r²SCAN predicts that orthorhombic ScAgSn (space group Amm2, no. 38) has a ρ of 7.189 g cm⁻³, a mean nearest-neighbour distance of 2.861 Å, a cell length a of 3.286 Å, a b-axis lattice constant of 4.700 Å, a cell parameter along the c axis of 8.122 Å and a mean distance between the tin site and the 10 closest atoms of 3.043 Å.
PBEsol gives triclinic ordered Ba₂SiSe₁.₅S₂.₅ (space group P1, no. 1) an electron effective mass of 0.55 mₑ.
WC predicts that CsCl-type PdIn (+2% biaxial strain in the (111) plane) has a density of electronic states g(E) within roughly 0.2 eV on either side of the Fermi level of 0.368 states/eV per atom, a mean magnitude of the group velocity on the Fermi surface of 9.618 10⁵ m/s, an energy relative to the unstrained structure of 7.550 meV/atom and a mean in-plane stress σ∥ (positive = tensile) of 3.960 GPa.
HSE06 gives orthorhombic MgSnO₃ (space group Cmcm, no. 63) a lowest optical-branch frequency at the BZ center (negative for an imaginary mode) of -94.42 1/cm.
r²SCAN predicts that monoclinic Si₅GeS₁₂ (space group C2, no. 5) has a total (electronic + ionic) dielectric constant of 5.8.
r²SCAN gives trigonal CsLaTe₂O₈ (space group P-3m1, no. 164) (remark: doubtful) a direction-averaged hole mass mh (harmonic mean) of 2.716 mₑ.
LDA gives rhombohedral La₂LuAlO₆ (space group R-3, no. 148) a calculated Eg of 4.12 eV.
SevenNet-0 (machine-learned potential) predicts that tetragonal LuZnGa₂ (space group P4/mmm, no. 123) has an enthalpy of formation of -0.45 eV atom⁻¹.
LDA predicts that tetragonal Ti₄NbCo (space group P4/mmm, no. 123) has a density of electronic states g(E) within roughly 0.4 eV on either side of the Fermi level of 1.226 states/eV per atom and a maximum site-projected spin moment of 0.000 Bohr magnetons.
TPSS predicts that Ti2CoAl3 (space group R-3m) (on the lattice of Ti2AgAl3) has a density of electronic states g(E) within roughly 0.2 eV on either side of the Fermi level of 1.115 states/eV per atom.
PBEsol predicts that monoclinic ordered LaSn₀.₅Ge₀.₅ (space group Pm, no. 6) has a density of electronic states g(E) within roughly 0.4 eV on either side of the Fermi level of 0.792 states/eV per atom, an ω_max(Γ) of the simulation cell of 163.5 1/cm and an alloy formation enthalpy from the Cmcm parent compounds LaSn and LaGe of 22.32 meV/atom.
PBEsol gives rhombohedral AcRhH₆ (space group R-3m, no. 166) a bulk modulus K of 66 GPa.